First-principles data

With r²SCAN, we obtain for tetragonal ThCd₂Pb [P4/mmm] a Th-6d N(E_F) per eV per Th atom of 0.78, a Th-5f N(E_F) per eV per Th atom of 0.34, a Cd-4d N(E_F) per eV per Cd atom of 0.008, a Pb-6s N(E_F) per eV per Pb atom of 0.020 and a Pb-6p N(E_F) per eV per Pb atom of 0.28.

Calculations on rhombohedral La₂ScNi₉ [R3̄m] with r²SCAN yield a largest local spin moment inside an integration sphere of 0.38 μ_B.

With r²SCAN+rVV10, we obtain for tetragonal BaGe₂As₂ [P4₂mc] a number of electrons in occupied 5p states per Ba atom of 6.0, a Ba 5p-band center vs. VBM (occupied states) of -13.86 eV, a number of electrons in occupied 4s states per Ge atom of 1.3, a Ge 4s-band center vs. VBM (occupied states) of -9.29 eV, a number of electrons in occupied 4p states per Ge atom of 2.6 and a number of electrons in occupied 4s states per As atom of 1.7.

With r²SCAN, we obtain for orthorhombic caesium arsenate (Cs₃AsO₄) [Pnma] a m_h* (∥ b) of 3.7 m_0, a hole mass parallel to the c-axis of 15 m_0 and a m_h* (∥ a) of 16 m_0.

With r²SCAN+rVV10, we obtain for orthorhombic TlZnPuTe₃ [Cmcm] a shortest Zn–Te distance of 2.64 Å, a shortest Pu–Te distance of 3.13 Å and a shortest Tl–Te distance of 3.47 Å.

With r²SCAN, we obtain for YbPdSn [P-62m] a bandwidth of hyperbolic dispersion of 0.00 eV and a mean imaginary part of the interband dielectric function from 800 to 2500 nm of 33.

With r²SCAN+rVV10, we obtain for triclinic C₁₃H₈BrClFNO [P1̄] an average Bader volume per F atom of 16.0 Å³.

With r²SCAN, we obtain for V5Ir4Pt [P4/mmm] a shortest V–Ir distance of 2.65 Å and a closest Pt–Pt contact distance of 2.73 Å.